Ga2 In1 N4 Y1 in Pmm2 by PET-OMat-S+D3(BJ) (machine-learned potential) → lowest zone-centre optic mode frequency (negative when imaginary) -232.2 1/cm
KZnP in P63/mmc, +2% biaxial strain in the (0001) plane by r2SCAN → lowest zone-centre optic mode frequency (negative when imaginary) 60.41 1/cm
B2 Ga1 N2 P1 in P3m1 by PBE → lowest zone-centre optic mode frequency (negative when imaginary) 212.7 1/cm
C2 Si1 Ta1 in P6_3mc by PET-MAD-S 1.6 (machine-learned potential) → lowest zone-centre optic mode frequency (negative when imaginary) 71.19 1/cm
O2 Ti1 in P3_221 by GFN1-xTB (tight binding) → lowest zone-centre optic mode frequency (negative when imaginary) 37.67 1/cm
Ag1 Al1 Cu2 in P3m1 by SevenNet-l3i5 (machine-learned potential) → lowest zone-centre optic mode frequency (negative when imaginary) 29.90 1/cm
Ba1 Nb1 O6 Sr1 Zr1 in Pmmm by SevenNet-0 (machine-learned potential) → lowest zone-centre optic mode frequency (negative when imaginary) -30.70 1/cm
Hf1 O3 Sr1 in P4/mbm by PBEsol → lowest zone-centre optic mode frequency (negative when imaginary) 46.02 1/cm, average electronic part of the relative permittivity 4.447, directionally averaged long-wavelength refractive index 2.109, birefringence Δn (ne − no) 0.019
Nb1 O8 V3 in Immm by PET-OMat-S (machine-learned potential) → lowest zone-centre optic mode frequency (negative when imaginary) -92.98 1/cm
B2 CoGa in Pm-3m, +3% biaxial strain in the (110) plane by SevenNet-0 (machine-learned potential) → lowest zone-centre optic mode frequency (negative when imaginary) 136.5 1/cm
rutile MnF2 in P4_2/mnm, +3.6% biaxial strain in the (001) plane by MACE-MPA-0 (machine-learned potential) (remark: not the ground state) → lowest zone-centre optic mode frequency (negative when imaginary) 85.95 1/cm
In1 Ir1 in Pm-3m, +1% biaxial strain in the (001) plane by PET-OMat-S (machine-learned potential) → lowest zone-centre optic mode frequency (negative when imaginary) 149.0 1/cm
Cl1 Hg1 P1 Sr1 in Pmm2 by PBE → lowest zone-centre optic mode frequency (negative when imaginary) 32.88 1/cm
IrPt2PdSi4 in Pm by PET-OMAD-S (machine-learned potential) → lowest zone-centre optic mode frequency (negative when imaginary) 56.61 1/cm
Al3As2Sb in P3m1, on the lattice of Ga3As2Sb by PBE → lowest zone-centre optic mode frequency (negative when imaginary) 53.63 1/cm
I4 Si1 in P-43m by LDA → lowest zone-centre optic mode frequency (negative when imaginary) 39.22 1/cm
Ga2 Se1 Te1, two-dimensional crystal by PBE → lowest zone-centre optic mode frequency (negative when imaginary) 50.04 1/cm
C1 Ta1 Zr1 in R3m by SevenNet-0 (machine-learned potential) → lowest zone-centre optic mode frequency (negative when imaginary) 140.7 1/cm
Cd2 Se1 Te1 in P3m1, +3% biaxial strain in the (0001) plane by PBE → lowest zone-centre optic mode frequency (negative when imaginary) 31.74 1/cm
Al1 In4 Sb5 in R3m by PET-MAD-S 1.6+D3(BJ) (machine-learned potential) → lowest zone-centre optic mode frequency (negative when imaginary) 26.94 1/cm
wurtzite HgSe by LDA → lowest zone-centre optic mode frequency (negative when imaginary) 28.69 1/cm
Ba1 Cu2 La1 O6 in P4/mmm by SevenNet-0 (machine-learned potential) → lowest zone-centre optic mode frequency (negative when imaginary) 76.27 1/cm
LaBiAl2O6 in R32 by SevenNet-0+D3(BJ) (machine-learned potential) → lowest zone-centre optic mode frequency (negative when imaginary) -95.20 1/cm
Bi1 Na3 Se3 in P2_13 by PET-OMAD-S (machine-learned potential) → lowest zone-centre optic mode frequency (negative when imaginary) 36.08 1/cm